First-principles data

Within PBEsol, Sn substituting for Ge in ThGeTe (I4/mmm) (10% Sn) (remark: doubtful) is found to have a density of states within about 0.4 eV of the Fermi level of 0.261 states/eV per atom.